At the HSE06 hybrid DFT level, orthorhombic Mg$_{2}$Zn$_{2}$S$_{3}$Te in Amm2 (-2.4% uniaxial deformation along [010]) shows a calculated bandgap energy of 2.03 eV.